## RbInO₂ [I4̄2d], (100) surface plane
r2SCAN+rVV10 results
surface energy: 1.06 J/m²

## Cr₂Se₂S [C2/c], (001) surface plane
r2SCAN+rVV10 results
surface energy: 0.87 J/m²

## Ga₂IrO₆ [P312], (112̄2) surface plane
r2SCAN meta-GGA results
surface energy: 1.09 J/m²

## GaTcO₄ [I4₁md], (110) surface plane
r2SCAN meta-GGA results
surface energy: 1.16 J/m²

## ScCo₂Ge [Fm3̄m], (331) surface plane
r2SCAN meta-GGA results
surface energy: 1.86 J/m²

## FeNiAs₂ [P2₁/m], (111̄) surface plane
r2SCAN meta-GGA results
surface energy: 0.94 J/m²

## ordered Zr₀.₂₅Ti₀.₇₅MnFe [P4̄m2], (100) surface plane
r2SCAN meta-GGA results
surface energy: 2.21 J/m²

## Ca₄P₂Te [I4̄2d], (112) surface plane
r2SCAN+rVV10 results
surface energy: 0.89 J/m²

## CdAs [Pbca], (101) surface plane
r2SCAN meta-GGA results
remark: perhaps lowered by a distortion
surface energy: 0.52 J/m²

## Ti₃Fe₃GaSi₂ [P6̄2m], (101̄0) surface plane
r2SCAN meta-GGA results
surface energy: 2.33 J/m²

## ordered K₀.₅Na₀.₅Mn₂AsTe [Amm2], (113) surface plane
r2SCAN+rVV10 results
surface energy: 0.55 J/m²

## KTlBr4 [Pnna], (011) surface
r2SCAN+rVV10 results
surface energy: 0.17 J/m²